{"compound": "TiSiC2", "space_group": "P3m1", "system": "uniaxial [1-100] strain of -2.4%", "method": "DFT-PBE", "theoretical band gap [eV]": 0.85}